Relaxed structures from a DFT study of interstitial H in amorphous Sn-Zn oxide (Sn:Zn = 2:1)

They can include metastable forms and reference structures, such as a clean host or a free molecule. Learned potentials proposed many of the starting structures, and made any amorphous part.

A periodic cell (HO95Sn38Zn19, charge +1), relaxed in r2SCAN:
153
Lattice="12.3773 0 0 0 12.3773 0 0 0 12.3773" pbc="T T T"
Sn 7.547 9.499 0.178
Sn 8.87 0.251 0.4
O 1.241 0.094 0.678
Sn 1.131 2.127 0.708
O 5.564 9.41 0.666
O 0.42 4.054 0.815
O 2.982 4.872 0.757
O 10.647 5.625 0.833
O 8.036 4.646 0.873
O 10.531 8.237 0.913
Zn 12.142 6.908 0.972
Sn 1.2 10.43 1.035
O 8.901 2.189 1.074
Sn 10.616 3.577 1.075
Sn 8.924 6.528 1.126
O 7.381 11.444 1.12
O 1.096 8.462 1.186
O 5.234 3.492 1.447
O 3.776 0.218 1.571
O 11.664 1.826 1.568
O 3.503 7.431 1.553
O 10.057 11.635 1.68
Sn 4.765 5.762 1.755
O 8.319 9.157 2.001
Zn 4.104 2.084 2.153
O 6.096 7.199 2.305
O 2.192 2.571 2.353
Zn 7.11 3.797 2.357
Sn 1.784 4.54 2.449
Zn 4.877 8.803 2.365
O 0.957 6.33 2.512
Sn 10.307 9.466 2.541
O 12.094 10.548 2.557
Sn 11.499 0.216 2.708
O 2.436 10.153 2.661
O 10.45 3.999 3.05
Sn 2.095 7.996 2.985
O 8.721 6.431 3.098
Sn 7.291 10.645 3.09
O 5.281 10.557 3.241
O 3.572 5.07 3.324
Sn 3.667 11.686 3.374
O 6.121 4.975 3.621
O 11.007 7.991 3.72
O 4.667 1.146 3.777
O 7.792 2.702 3.777
O 0.671 0.488 3.896
O 10.147 0.95 3.94
H 0.073 10.158 4.045
O 7.577 12.327 4.017
Zn 10.272 5.805 4.146
Sn 6.978 6.85 4.076
O 3.84 8.159 4.051
O 9.301 10.295 4.132
O 0.921 4.193 4.243
O 7.033 8.947 4.319
Sn 9.759 2.789 4.499
Sn 6.444 1.445 4.57
O 1.379 7.713 4.917
O 0.01 10.105 5.043
Sn 4.528 4.571 5.066
O 2.77 11.499 5.163
Zn 9.533 11.966 5.203
Zn 1.099 5.77 5.449
O 9.36 4.466 5.533
O 5.484 6.455 5.564
Sn 11.79 8.181 5.582
Sn 0.729 11.89 5.647
Sn 1.228 2.929 5.692
O 3.327 2.935 5.694
O 11.532 6.134 5.66
O 5.897 3.176 5.762
O 11.454 2.762 5.892
O 3.02 5.687 5.932
O 8.009 7.038 5.861
Sn 3.635 7.573 5.92
Sn 8.299 9.244 5.859
O 5.856 0.602 6.301
O 8.655 1.847 6.314
Zn 7.72 3.801 6.306
O 11.18 12.293 6.349
O 8.255 11.197 6.479
O 1.329 1.202 6.554
O 10.083 8.754 6.554
Zn 10.995 4.713 6.939
Zn 3.428 10.951 6.958
O 1.044 4.337 7.123
O 6.651 8.905 7.06
O 3.071 9.073 7.071
Sn 4.502 2.08 7.299
Sn 6.552 6.777 7.378
Sn 7.511 0.449 7.485
Sn 10.733 1.555 7.465
O 0.075 8.244 7.503
O 1.253 11.235 7.6
O 7.358 4.953 7.803
O 4.549 7.047 7.817
O 3.681 0.253 7.854
O 4.55 4.103 7.972
O 10.371 3.398 8.38
Zn 10.072 8.069 8.424
O 9.292 0.584 8.527
Sn 1.787 0.748 8.509
O 6.263 1.851 8.526
O 2.736 2.484 8.605
Sn 2.533 4.511 8.586
O 10.607 6.16 8.65
Sn 0.317 9.778 8.721
O 1.998 6.545 8.758
O 12.188 1.299 8.906
Sn 6.788 9.503 8.945
O 8.857 9.531 8.917
Zn 9.134 4.877 9.03
Sn 3.354 8.192 8.987
Zn 6.204 3.846 9.129
O 7.186 11.604 9.112
O 4.718 9.762 9.174
O 6.936 7.395 9.278
O 11.365 11.097 9.421
Sn 0.092 6.6 9.594
Sn 9.303 11.334 9.746
O 0.488 4.6 9.843
O 1.82 9.192 9.77
O 11.467 8.384 9.932
Zn 11.537 3.148 10.077
Zn 6.108 0.815 10.32
O 7.75 4.653 10.349
O 1.784 12.297 10.345
O 3.146 4.606 10.506
Sn 12.16 0.024 10.898
O 6.621 9.771 10.864
O 5.871 2.927 10.971
Zn 6.723 6.393 10.977
O 3.897 7.982 10.958
O 4.8 11.985 11.073
O 10.175 0.288 11.166
O 7.73 1.177 11.341
Sn 4.636 9.877 11.303
O 0.151 1.951 11.362
O 10.085 3.479 11.469
Zn 1.488 4.872 11.601
O 0.793 6.715 11.555
Zn 10.861 9.25 11.617
O 9.159 10.355 11.59
Sn 8.028 3.186 11.728
Sn 4.355 3.82 11.898
O 12.224 10.615 11.929
Sn 3.143 0.105 12.009
O 3.024 2.14 12.078
O 7.943 7.499 12.111
O 5.401 5.602 12.184
Zn 2.474 7.603 12.196
O 2.89 10.461 12.21

A periodic cell (HO95Sn38Zn19, charge +1), relaxed in HSE06:
153
Lattice="12.3773 0 0 0 12.3773 0 0 0 12.3773" pbc="T T T"
Sn 7.59 9.482 0.153
Sn 8.878 0.299 0.412
O 1.293 0.104 0.69
Sn 1.138 2.119 0.71
O 5.613 9.347 0.659
O 2.987 4.85 0.759
O 0.441 4.039 0.86
O 7.991 4.666 0.909
O 10.526 8.227 0.911
O 10.645 5.595 0.96
Zn 12.135 6.895 1.033
Sn 1.2 10.457 1.032
O 8.904 2.206 1.11
Sn 10.619 3.548 1.148
O 7.427 11.427 1.075
Sn 8.934 6.522 1.165
O 1.07 8.489 1.201
O 5.265 3.57 1.485
O 3.478 7.471 1.51
O 3.822 0.226 1.558
O 11.683 1.815 1.575
Sn 4.662 5.804 1.607
O 10.058 11.652 1.659
O 8.318 9.154 1.988
Zn 4.14 2.098 2.151
O 2.224 2.568 2.335
O 6.027 7.036 2.372
Zn 4.9 8.775 2.363
Zn 7.1 3.858 2.466
Sn 1.838 4.518 2.48
O 1.045 6.317 2.515
Sn 10.305 9.484 2.519
O 12.083 10.569 2.524
O 2.433 10.176 2.641
Sn 11.493 0.213 2.709
Sn 2.088 8.035 2.968
O 10.402 3.922 3.117
O 8.713 6.473 3.128
Sn 7.313 10.65 3.055
O 5.302 10.554 3.193
O 3.708 5.028 3.305
Sn 3.69 11.679 3.342
O 11.056 8.036 3.662
O 4.662 1.131 3.782
O 0.663 0.472 3.881
O 10.157 0.93 3.933
O 7.772 2.671 3.874
O 3.806 8.198 4.028
H 0.067 10.186 4.021
O 7.549 12.325 3.973
O 6.432 4.906 4.092
Sn 6.967 6.888 4.121
O 9.282 10.305 4.099
O 0.963 4.175 4.25
Zn 10.232 5.718 4.167
O 7.032 8.953 4.303
Sn 6.418 1.399 4.598
Sn 9.741 2.719 4.603
O 1.372 7.745 4.889
O 0.02 10.126 5.012
Sn 4.496 4.592 5.131
O 2.783 11.506 5.123
Zn 9.552 11.967 5.233
Zn 1.067 5.796 5.395
Sn 11.771 8.204 5.526
O 9.373 4.431 5.577
O 11.518 6.155 5.625
O 5.403 6.566 5.577
Sn 0.744 11.9 5.629
Sn 1.219 2.951 5.742
O 3.286 2.97 5.724
O 5.793 3.108 5.811
Zn 7.486 4.245 5.845
O 11.478 2.757 5.927
O 2.982 5.728 5.888
O 7.95 7.054 5.902
Sn 3.589 7.607 5.894
Sn 8.263 9.26 5.865
O 5.912 0.571 6.329
O 8.86 1.645 6.298
O 11.226 12.273 6.359
O 1.338 1.202 6.545
O 10.048 8.727 6.481
O 8.245 11.18 6.477
Zn 3.437 10.98 6.914
Zn 11.055 4.703 6.964
O 1.026 4.372 7.142
O 6.617 8.935 7.07
O 3.1 9.091 7.069
Sn 4.5 2.102 7.306
Sn 6.477 6.827 7.399
O 0.037 8.303 7.434
Sn 7.554 0.444 7.502
Sn 10.728 1.515 7.474
O 1.279 11.241 7.583
O 7.285 4.984 7.691
O 3.684 0.288 7.827
O 4.489 7.033 7.842
O 4.505 4.11 7.99
O 10.38 3.351 8.406
Zn 10.109 8.059 8.356
Sn 1.791 0.743 8.498
O 6.263 1.839 8.527
O 9.312 0.538 8.568
O 2.696 2.493 8.588
Sn 2.502 4.511 8.616
O 10.622 6.133 8.614
Sn 0.332 9.779 8.675
O 1.96 6.543 8.797
O 12.192 1.243 8.913
Zn 9.079 4.826 8.873
O 8.857 9.516 8.866
Sn 3.352 8.209 8.993
Sn 6.792 9.519 8.951
Zn 6.239 3.826 9.069
O 7.209 11.598 9.122
O 4.731 9.751 9.203
O 6.91 7.418 9.276
O 11.38 11.057 9.421
Sn 0.067 6.568 9.618
O 1.816 9.207 9.74
Sn 9.322 11.279 9.748
O 0.457 4.591 9.873
O 11.492 8.356 9.895
Zn 11.491 3.15 10.117
Zn 6.138 0.816 10.336
O 7.767 4.627 10.298
O 1.795 12.325 10.346
O 3.097 4.566 10.528
Sn 12.159 0.023 10.858
O 6.634 9.778 10.868
O 5.88 2.939 10.979
Zn 6.766 6.376 10.956
O 3.862 8.012 10.964
O 4.812 11.977 11.088
O 10.166 0.224 11.18
Sn 4.659 9.871 11.323
O 7.744 1.238 11.377
O 0.131 1.93 11.38
O 9.196 10.248 11.533
O 10.084 3.501 11.552
Zn 1.455 4.869 11.627
O 0.749 6.708 11.579
Zn 10.917 9.226 11.601
Sn 8.035 3.231 11.757
Sn 4.355 3.795 11.869
O 12.252 10.636 11.919
Sn 3.157 0.1 12.01
O 3.041 2.136 12.088
O 5.36 5.601 12.098
O 7.941 7.463 12.15
Zn 2.395 7.688 12.156
O 2.907 10.46 12.217

A periodic cell (O95Sn38Zn19), relaxed in r2SCAN:
152
Lattice="12.3773 0 0 0 12.3773 0 0 0 12.3773" pbc="T T T"
Sn 7.548 9.529 0.175
Sn 8.862 0.274 0.385
O 1.252 0.125 0.634
O 5.56 9.423 0.65
Sn 1.127 2.151 0.685
O 2.974 4.901 0.732
O 0.417 4.082 0.787
O 8.031 4.684 0.844
O 10.646 5.649 0.802
Zn 12.146 6.929 0.933
O 10.542 8.262 0.922
O 8.893 2.223 1.049
Sn 1.186 10.46 1.001
Sn 10.614 3.601 1.054
Sn 8.935 6.57 1.12
O 7.36 11.469 1.1
O 1.086 8.488 1.157
O 5.227 3.513 1.419
O 3.778 0.234 1.541
O 11.663 1.848 1.549
O 3.487 7.456 1.543
Sn 4.749 5.791 1.737
O 10.007 11.692 1.701
O 8.357 9.193 1.987
Zn 4.102 2.099 2.125
O 2.193 2.6 2.324
Zn 7.108 3.835 2.328
O 6.083 7.228 2.286
Sn 1.772 4.571 2.427
Zn 4.864 8.833 2.353
O 12.092 10.616 2.449
O 0.947 6.364 2.496
Sn 10.377 9.48 2.588
O 2.467 10.167 2.598
Sn 11.497 0.231 2.7
O 10.452 4.037 3.025
Sn 2.073 8.049 2.977
O 8.694 6.428 3.081
Sn 7.32 10.662 3.075
O 5.302 10.58 3.222
O 3.557 5.093 3.305
Sn 3.679 11.696 3.344
O 6.098 4.996 3.586
O 4.68 1.161 3.744
O 7.79 2.733 3.744
O 10.975 7.946 3.737
O 0.649 0.546 3.907
O 10.14 0.98 3.93
O 3.832 8.193 4.036
O 7.585 12.347 4.004
Zn 10.28 5.88 4.143
Sn 6.957 6.867 4.058
O 9.3 10.306 4.132
O 0.916 4.189 4.217
O 7.041 8.96 4.304
Sn 6.454 1.468 4.546
Sn 9.758 2.824 4.469
O 1.408 7.708 4.924
Sn 4.51 4.577 5.045
O 12.236 10.104 5.123
O 2.762 11.477 5.115
Zn 9.559 11.97 5.199
Zn 1.08 5.752 5.444
O 9.354 4.495 5.509
O 5.458 6.466 5.536
Sn 1.205 2.874 5.633
Sn 11.815 8.248 5.593
Sn 0.675 11.791 5.583
O 3.315 2.921 5.656
O 5.889 3.196 5.732
O 11.544 6.171 5.673
O 7.982 7.036 5.841
Sn 8.304 9.252 5.848
O 11.435 2.788 5.869
O 3.007 5.678 5.926
Sn 3.587 7.576 5.891
O 5.847 0.62 6.27
O 8.61 1.88 6.294
Zn 7.717 3.818 6.29
O 11.146 12.333 6.353
O 1.3 1.143 6.496
O 8.249 11.21 6.467
O 10.052 8.707 6.573
Zn 10.989 4.734 6.914
Zn 3.397 10.954 6.911
O 6.65 8.922 7.046
O 1.039 4.292 7.078
O 3.056 9.076 7.061
Sn 4.487 2.08 7.266
Sn 10.721 1.581 7.449
Sn 6.535 6.793 7.354
Sn 7.5 0.466 7.459
O 0.054 8.177 7.574
O 1.254 11.222 7.601
O 3.677 0.249 7.814
O 7.338 4.966 7.786
O 4.544 7.061 7.792
O 4.532 4.102 7.942
Sn 1.771 0.737 8.449
O 10.36 3.42 8.358
Zn 10.04 8.075 8.441
O 9.268 0.622 8.519
O 6.243 1.862 8.502
Sn 2.509 4.502 8.549
O 2.722 2.474 8.565
O 10.586 6.172 8.653
O 2.02 6.539 8.721
Sn 0.295 9.786 8.713
O 12.183 1.325 8.886
Sn 6.781 9.521 8.931
O 8.844 9.559 8.92
Zn 9.122 4.9 9.013
Sn 3.35 8.197 8.971
Zn 6.185 3.856 9.102
O 7.171 11.626 9.094
O 4.711 9.771 9.163
O 6.932 7.41 9.258
O 11.348 11.13 9.38
Sn 0.098 6.66 9.528
Sn 9.295 11.365 9.731
O 0.483 4.638 9.79
O 1.789 9.154 9.76
O 11.428 8.413 9.947
Zn 11.537 3.189 10.049
Zn 6.105 0.834 10.295
O 7.738 4.676 10.329
O 1.782 12.328 10.308
O 3.132 4.599 10.474
Sn 12.158 0.063 10.852
O 5.864 2.951 10.948
O 3.896 7.994 10.944
O 6.621 9.784 10.853
Zn 6.727 6.416 10.966
O 10.174 0.32 11.147
O 4.8 12.003 11.051
O 7.723 1.202 11.325
O 0.148 1.989 11.335
Sn 4.635 9.892 11.289
O 10.082 3.504 11.444
O 0.792 6.739 11.512
Zn 1.477 4.899 11.557
Zn 10.851 9.287 11.629
O 9.152 10.401 11.585
Sn 8.024 3.214 11.71
Sn 4.347 3.844 11.877
O 12.236 10.645 11.864
Sn 3.138 0.127 11.975
O 3.024 2.163 12.057
O 7.946 7.53 12.099
O 5.391 5.629 12.164
Zn 2.463 7.63 12.18
O 2.882 10.482 12.168

A periodic cell (HO95Sn38Zn19, charge -1), relaxed in r2SCAN:
153
Lattice="12.3773 0 0 0 12.3773 0 0 0 12.3773" pbc="T T T"
Sn 7.541 9.544 0.171
Sn 8.916 0.214 0.282
Sn 1.13 2.184 0.649
O 1.355 0.183 0.737
O 2.945 4.952 0.706
O 5.546 9.434 0.671
O 0.413 4.103 0.766
O 8.047 4.681 0.86
O 10.66 5.665 0.853
Zn 12.159 6.968 0.87
O 8.974 2.167 0.991
O 10.543 8.28 0.964
Sn 1.217 10.535 1.026
Sn 10.618 3.612 1.059
Sn 8.954 6.591 1.121
O 1.057 8.579 1.071
O 7.389 11.474 1.082
O 5.205 3.649 1.421
O 3.969 0.36 1.493
O 11.713 1.905 1.611
O 3.397 7.531 1.574
O 10.076 11.696 1.635
Sn 4.639 5.88 1.67
O 8.361 9.204 1.982
Zn 4.147 2.203 2.157
O 2.217 2.647 2.295
Zn 7.053 3.922 2.342
O 5.976 7.228 2.344
Sn 1.753 4.607 2.422
Zn 4.741 8.888 2.383
O 0.907 6.388 2.491
O 2.631 10.352 2.465
Sn 10.394 9.496 2.593
O 12.12 10.674 2.597
Sn 11.506 0.271 2.701
O 10.415 4.026 3.034
Sn 1.929 8.102 3.042
O 8.655 6.456 3.079
Sn 7.324 10.65 3.061
O 3.557 5.129 3.306
O 5.322 10.588 3.257
Sn 3.76 11.8 3.301
O 7.787 2.697 3.609
O 4.761 1.219 3.747
O 6.165 4.971 3.743
H 0.786 9.147 3.699
O 10.963 7.999 3.818
O 10.139 0.964 3.933
O 0.654 0.573 3.963
O 7.621 12.307 4.003
Zn 10.203 5.819 4.12
Sn 6.909 6.877 4.084
O 3.678 8.194 4.097
O 9.353 10.302 4.141
O 0.907 4.179 4.209
O 7.069 8.961 4.298
Sn 9.694 2.798 4.453
Sn 6.556 1.462 4.59
Sn 4.524 4.576 5.034
O 2.808 11.517 5.096
Zn 9.533 11.968 5.193
O 1.384 7.456 5.317
O 9.271 4.438 5.516
O 5.385 6.535 5.548
Sn 1.216 2.833 5.582
O 3.321 2.884 5.62
Zn 1.027 5.602 5.611
O 11.431 6.045 5.627
Sn 0.778 11.803 5.607
O 5.869 3.164 5.744
Sn 11.773 8.063 5.677
O 11.398 2.747 5.849
O 7.936 7.022 5.861
Sn 3.437 7.522 5.947
Sn 8.299 9.218 5.866
O 8.358 1.826 6.105
O 3.062 5.537 6.069
O 0.115 9.935 6.071
O 5.828 0.561 6.256
Zn 7.646 3.835 6.319
O 11.21 12.275 6.302
O 8.254 11.172 6.458
O 1.275 1.177 6.555
O 10.029 8.654 6.599
Zn 3.495 10.994 6.913
Zn 10.832 4.711 6.954
O 6.609 8.93 7.039
O 1.036 4.204 7.095
O 3.016 9.121 7.075
Sn 4.55 2.101 7.223
Sn 7.489 0.435 7.433
Sn 6.457 6.8 7.358
Sn 10.875 1.52 7.453
O 1.482 11.366 7.636
O 3.779 0.299 7.837
O 7.305 4.987 7.805
O 4.476 7.085 7.84
O 12.19 7.936 7.779
O 4.62 4.122 7.924
Sn 0.347 9.825 8.209
O 9.329 0.545 8.362
O 10.343 3.281 8.373
Sn 2.622 4.585 8.431
Sn 1.903 0.806 8.499
O 6.297 1.871 8.485
O 10.48 6.032 8.527
Zn 9.993 7.986 8.512
O 2.81 2.545 8.551
O 2.001 6.538 8.706
O 12.261 1.204 8.899
Sn 6.74 9.527 8.923
O 8.799 9.521 8.881
Sn 3.262 8.249 8.986
Zn 6.197 3.847 9.133
Zn 9.068 4.895 9.052
O 7.195 11.623 9.085
O 4.671 9.81 9.166
O 6.886 7.419 9.255
O 11.407 10.936 9.305
Sn 0.039 6.698 9.555
O 1.549 9.108 9.591
Sn 9.349 11.301 9.629
O 0.383 4.685 9.826
Zn 11.491 3.231 10.088
O 11.057 8.041 10.207
Zn 6.132 0.844 10.271
O 1.85 0.031 10.354
O 3.137 4.633 10.412
O 7.702 4.66 10.357
Sn 12.19 0.018 10.743
O 6.6 9.757 10.85
O 3.805 8.079 10.943
O 10.194 0.29 10.982
O 5.849 2.939 10.979
Zn 6.722 6.44 10.956
O 4.836 12.034 11.044
O 7.753 1.211 11.286
O 0.073 1.948 11.349
Sn 4.628 9.933 11.302
O 10.065 3.571 11.453
Zn 1.477 4.925 11.491
O 0.833 6.756 11.517
Zn 10.901 9.303 11.613
O 9.136 10.445 11.564
Sn 8.031 3.202 11.74
Sn 4.329 3.892 11.841
O 12.195 10.745 11.946
Sn 3.198 0.191 12.005
O 3.006 2.23 12.011
O 5.346 5.699 12.118
O 7.918 7.536 12.127
O 2.868 10.55 12.099
Zn 2.405 7.73 12.2

A periodic cell (HO95Sn38Zn19, charge -1), relaxed in HSE06:
153
Lattice="12.3773 0 0 0 12.3773 0 0 0 12.3773" pbc="T T T"
Sn 7.558 9.552 0.161
Sn 8.906 0.245 0.273
O 1.357 0.172 0.718
Sn 1.125 2.164 0.66
O 2.943 4.932 0.718
O 5.566 9.424 0.652
O 0.417 4.081 0.79
O 8.013 4.694 0.865
O 10.653 5.641 0.895
Zn 12.161 6.948 0.88
O 8.974 2.187 0.992
O 10.529 8.253 0.978
Sn 1.204 10.533 1.016
Sn 10.632 3.592 1.085
Sn 8.954 6.571 1.128
O 1.057 8.58 1.052
O 7.4 11.477 1.059
O 5.203 3.648 1.431
O 3.948 0.348 1.496
O 3.395 7.535 1.549
O 11.715 1.889 1.62
Sn 4.61 5.889 1.64
O 10.048 11.74 1.612
O 8.363 9.232 1.976
Zn 4.144 2.188 2.165
O 2.211 2.637 2.293
Zn 7.038 3.928 2.372
Sn 1.771 4.588 2.438
O 5.952 7.183 2.365
Zn 4.757 8.871 2.363
O 0.947 6.374 2.493
O 2.608 10.353 2.456
O 12.062 10.642 2.524
Sn 10.384 9.453 2.607
Sn 11.467 0.248 2.691
Sn 1.932 8.113 3.009
Sn 7.329 10.658 3.045
O 10.401 4.001 3.051
O 8.649 6.478 3.078
O 5.328 10.58 3.226
O 3.596 5.098 3.285
Sn 3.762 11.78 3.285
O 7.776 2.683 3.633
O 4.775 1.19 3.743
H 0.768 9.123 3.667
O 6.219 4.963 3.833
O 10.966 7.991 3.837
O 0.625 0.457 3.912
O 10.146 0.969 3.952
O 7.607 12.3 3.995
Zn 10.192 5.81 4.135
Sn 6.907 6.884 4.094
O 3.656 8.188 4.072
O 9.361 10.305 4.128
O 0.94 4.165 4.229
O 7.086 8.967 4.289
Sn 9.683 2.787 4.473
Sn 6.552 1.447 4.604
Sn 4.536 4.595 5.035
O 2.804 11.526 5.067
Zn 9.54 11.962 5.204
O 1.379 7.495 5.345
O 9.277 4.423 5.527
O 5.38 6.578 5.548
O 3.327 2.908 5.637
Zn 1.036 5.636 5.583
O 11.438 6.055 5.633
Sn 0.768 11.806 5.597
Sn 1.245 2.887 5.657
Sn 11.774 8.069 5.689
O 5.843 3.159 5.76
O 11.409 2.756 5.883
O 7.918 7.035 5.866
Sn 3.439 7.538 5.925
Sn 8.294 9.226 5.865
O 3.073 5.567 6.008
O 8.347 1.819 6.109
O 0.105 9.944 6.077
O 5.837 0.567 6.27
Zn 7.62 3.859 6.289
O 11.219 12.293 6.306
O 1.282 1.181 6.522
O 8.244 11.173 6.451
O 10.019 8.649 6.58
Zn 3.501 11.021 6.867
Zn 10.85 4.704 6.959
O 1.056 4.264 7.116
O 6.627 8.94 7.052
O 3.075 9.133 7.055
Sn 4.542 2.122 7.227
Sn 7.49 0.437 7.439
Sn 6.447 6.822 7.357
Sn 10.878 1.52 7.463
O 1.482 11.374 7.609
O 3.766 0.328 7.814
O 7.277 5.003 7.795
O 4.471 7.086 7.833
O 12.182 7.956 7.791
O 4.581 4.117 7.959
Sn 0.353 9.839 8.199
O 9.337 0.531 8.35
O 10.347 3.267 8.392
Sn 1.897 0.798 8.484
O 6.283 1.868 8.485
O 2.759 2.548 8.522
Sn 2.601 4.58 8.493
O 10.494 6.025 8.533
Zn 10.018 7.99 8.507
O 2.011 6.54 8.739
O 12.268 1.192 8.891
Sn 6.759 9.529 8.93
O 8.81 9.527 8.875
Zn 9.059 4.891 9.026
Sn 3.284 8.268 8.966
Zn 6.192 3.844 9.137
O 7.219 11.625 9.084
O 4.7 9.808 9.173
O 6.878 7.427 9.251
O 11.416 10.938 9.293
O 1.583 9.137 9.545
Sn 0.044 6.693 9.556
Sn 9.359 11.296 9.623
O 0.391 4.689 9.827
Zn 11.487 3.238 10.106
O 11.08 8.03 10.211
O 1.847 0.044 10.343
Zn 6.133 0.862 10.288
O 3.122 4.591 10.448
O 7.712 4.655 10.357
Sn 12.191 0.016 10.735
O 6.61 9.764 10.849
O 3.802 8.103 10.924
O 10.189 0.268 10.978
O 5.845 2.954 10.991
Zn 6.729 6.443 10.967
O 4.83 12.037 11.051
O 7.761 1.254 11.294
Sn 4.64 9.938 11.297
O 0.067 1.931 11.361
O 10.075 3.581 11.49
Zn 1.466 4.919 11.514
O 0.827 6.748 11.517
O 9.145 10.42 11.543
Zn 10.897 9.297 11.62
Sn 8.048 3.23 11.755
Sn 4.328 3.873 11.863
O 12.208 10.745 11.921
Sn 3.19 0.18 12.005
O 3.005 2.213 12.032
O 5.323 5.69 12.111
O 2.878 10.548 12.098
O 7.918 7.532 12.156
Zn 2.394 7.752 12.168

A periodic cell (HO95Sn38Zn19, charge +1), relaxed in r2SCAN:
153
Lattice="12.3773 0 0 0 12.3773 0 0 0 12.3773" pbc="T T T"
Sn 7.582 9.473 0.169
Sn 8.87 0.286 0.444
O 1.276 0.105 0.648
Sn 1.137 2.129 0.702
O 2.975 4.854 0.743
O 5.602 9.324 0.669
O 0.435 4.055 0.841
O 7.986 4.676 0.898
O 10.651 5.601 0.901
O 10.549 8.214 0.944
Zn 12.151 6.876 0.983
Sn 1.181 10.447 0.999
O 8.894 2.218 1.119
Sn 10.623 3.554 1.132
O 7.387 11.418 1.093
Sn 8.939 6.538 1.155
O 1.064 8.473 1.173
O 3.831 0.235 1.526
O 5.272 3.569 1.476
O 3.467 7.473 1.503
O 11.69 1.806 1.59
Sn 4.66 5.804 1.599
O 10.004 11.674 1.748
O 8.353 9.126 1.996
Zn 4.147 2.104 2.133
O 2.232 2.567 2.335
O 6.042 7.04 2.351
Zn 4.892 8.761 2.371
Zn 7.117 3.871 2.453
Sn 1.824 4.527 2.481
O 1.008 6.326 2.529
O 12.092 10.562 2.459
Sn 10.37 9.443 2.6
O 2.443 10.18 2.613
Sn 11.54 0.175 2.723
Sn 2.066 8.053 2.973
O 10.443 3.981 3.102
O 8.711 6.439 3.122
Sn 7.327 10.615 3.054
O 5.321 10.539 3.187
O 3.697 5.037 3.309
Sn 3.716 11.67 3.307
O 4.673 1.131 3.758
O 7.807 2.665 3.836
O 11.011 7.939 3.754
O 0.745 0.436 3.882
O 10.252 0.955 3.988
O 3.813 8.197 4.015
O 7.575 12.318 3.978
O 6.438 4.884 4.084
Sn 6.974 6.879 4.115
O 9.278 10.278 4.135
O 0.937 4.149 4.248
Zn 10.296 5.829 4.157
O 7.031 8.943 4.32
Sn 6.428 1.416 4.588
Sn 9.773 2.772 4.571
O 1.413 7.729 4.934
Sn 4.502 4.571 5.132
O 2.916 11.389 5.144
Zn 9.359 12.047 5.097
O 12.199 10.132 5.216
Zn 1.069 5.745 5.436
Sn 0.909 11.686 5.529
O 9.394 4.474 5.569
O 5.405 6.563 5.561
Sn 11.822 8.238 5.613
Sn 1.206 2.859 5.701
O 3.289 2.912 5.692
O 11.552 6.162 5.682
O 5.823 3.088 5.809
Zn 7.511 4.24 5.845
O 11.461 2.713 5.932
O 2.982 5.686 5.919
O 7.982 7.046 5.902
Sn 3.561 7.591 5.883
Sn 8.307 9.246 5.875
O 5.896 0.533 6.305
O 8.822 1.686 6.295
O 11.136 12.271 6.423
O 1.306 1.073 6.471
O 8.299 11.19 6.508
O 10.071 8.729 6.592
Zn 11.011 4.767 6.98
Zn 3.548 10.914 7.005
H 10.965 11.507 6.993
O 1.012 4.299 7.112
O 6.622 8.948 7.057
O 3.068 9.068 7.089
Sn 4.494 2.066 7.293
Sn 6.489 6.827 7.387
Sn 7.533 0.451 7.505
Sn 10.654 1.623 7.516
O 0.076 8.155 7.587
O 1.272 11.181 7.614
O 7.29 4.971 7.685
O 3.693 0.241 7.838
O 4.51 7.015 7.839
O 4.513 4.093 7.956
Sn 1.762 0.702 8.442
O 10.352 3.433 8.421
O 6.256 1.84 8.521
O 2.688 2.454 8.54
Zn 10.03 8.061 8.453
O 9.279 0.588 8.601
Sn 2.493 4.485 8.575
O 10.565 6.16 8.64
O 2.003 6.517 8.764
Sn 0.324 9.744 8.75
O 12.17 1.287 8.884
Zn 9.041 4.889 8.901
Sn 6.775 9.528 8.947
O 8.836 9.543 8.919
Sn 3.354 8.167 9.001
Zn 6.223 3.832 9.054
O 7.178 11.614 9.13
O 4.706 9.762 9.179
O 6.937 7.42 9.273
O 11.342 11.105 9.336
Sn 0.076 6.625 9.546
O 0.451 4.62 9.824
O 1.807 9.129 9.815
Sn 9.29 11.316 9.793
O 11.435 8.386 9.955
Zn 11.494 3.205 10.125
Zn 6.126 0.818 10.336
O 7.728 4.637 10.298
O 1.782 12.312 10.311
O 3.089 4.546 10.499
Sn 12.153 0.053 10.836
Zn 6.746 6.385 10.947
O 6.631 9.788 10.872
O 5.873 2.91 10.96
O 3.905 7.977 10.969
O 4.813 11.973 11.068
O 10.174 0.261 11.197
Sn 4.654 9.864 11.325
O 7.737 1.203 11.38
O 0.138 1.97 11.355
O 10.072 3.493 11.525
O 0.764 6.716 11.54
Zn 1.449 4.878 11.589
O 9.193 10.302 11.594
Zn 10.889 9.229 11.657
Sn 8.018 3.221 11.752
O 12.253 10.626 11.844
Sn 4.348 3.791 11.852
Sn 3.147 0.102 11.976
O 3.034 2.139 12.065
O 5.36 5.6 12.078
O 7.952 7.47 12.112
Zn 2.402 7.682 12.137
O 2.899 10.454 12.196
